AlHf5N8 in F-43m by r2SCAN (remark: the magnetic order is undecided) → net spin moment 0.07 μ_B/atom
Ca3MgAlCO2N in R3m by HSE06 → net spin moment 0.00 μ_B/atom
LiScTi2O6 in R-3 by PBE0 → net spin moment 0.00 μ_B/atom
rock salt barium polonide by PBEsol → net spin moment 0.00 μ_B/atom